DFT results

According to r²SCAN, Hf3Pd4Sb4 (Pm) has a per-atom electron population of the occupied Sb(5p) states of 3.6 and a centroid of the occupied Sb 5p PDOS (EF = 0) of -3.83 eV.